At the r2SCAN meta-GGA level, As substituting for Si (site 9 of 9) in monoclinic ordered Ge0.4375Si0.5625 (Cm) (1/27 substitution) shows a mean distance from the doped site to its 4 nearest neighbours of 2.470 Å and a change in volume per atom of 0.173 %.

At the HSE06 hybrid DFT level, Se substituting for Te in SnTe (Pnma) (12.5% Se) shows a calculated widest gap near the Fermi level of 0.663 eV and a calculated gap between filled and empty levels of 0.663 eV. Experimentally, undoped SnTe (NaCl type, Fm-3m) has a band gap of 0.18 eV (at L).

At the PBEsol+DMFT level, Mg substituting for Si in hexagonal Co3Si (P63/mmc) (1/6 substitution) shows a largest lasting moment of a d shell in the paramagnet of 0.439 μB and a largest instantaneous moment of a d shell of 1.476 μB.

At the PET-OMat-S (machine-learned potential) level, tetragonal MnPdGa2 (P4/mmm) shows an elastic constant C44 of 60.03 GPa, a Poisson's ratio (Hill average) of 0.351, a longitudinal speed of sound in a polycrystal of 4.555 km/s, a transverse speed of sound in a polycrystal of 2.183 km/s and an elastic Debye temperature of 301.8 K.

According to r2SCAN meta-GGA, CdHg3Se3Te (R3m) has an elastic constant C44 of 11.60 GPa, a Poisson's ratio (Hill average) of 0.371, a longitudinal speed of sound in a polycrystal of 2.994 km/s, a transverse speed of sound in a polycrystal of 1.357 km/s and an elastic Debye temperature of 145.1 K.

At the r2SCAN meta-GGA level, the (11-20) surface of PtFeO2 (R-3m) (4.2 Å film) shows a density of states within about 0.2 eV of the Fermi level of 0.390 states/eV per atom, a spin polarisation near the Fermi level of 52.15 % and a largest spin moment on one atom of 3.897 μB.

At the PET-OMAD-S (machine-learned potential) level, S substituting for Se (site 3 of 3) in In6GaTe4Se3 (Cm) (1 in 9) (remark: doubtful) shows a substitution energy of 0.0 eV.

According to DFT (PBEsol), Cs substituting for Ba in orthorhombic Ba2LaPd4Sn3 (C222) (1/6 substitution) has a substitution energy of 1.8 eV.

At the r2SCAN meta-GGA level, Se substituting for Te (site 3 of 3) in monoclinic Y8Sb3Te4 (C2/m) (1/8 substitution) shows a density of states within about 0.4 eV of the Fermi level of 0.461 states/eV per atom.

According to GW (G0W0 from r2SCAN), S substituting for O (site 4 of 6) in monoclinic TaNbO5 (P2/m) (1/20 substitution) has a calculated widest gap near the Fermi level of 2.899 eV and a calculated gap between filled and empty levels of 2.899 eV.

According to HSE06 hybrid DFT, Mo substituting for Cd in chalcopyrite cadmium tin diphosphide (1/8 substitution) has a calculated widest gap near the Fermi level of 0.697 eV and a calculated gap between filled and empty levels of 0.697 eV. Experimentally, undoped CdSnP2 (chalcopyrite, I-42d) has a band gap of 1.17 eV (direct, lowest interband transition A).

According to r2SCAN meta-GGA, tetragonal Ca2Ir4ZnGe3 (P-4m2) has a density of states within about 0.4 eV of the Fermi level of 0.352 states/eV per atom.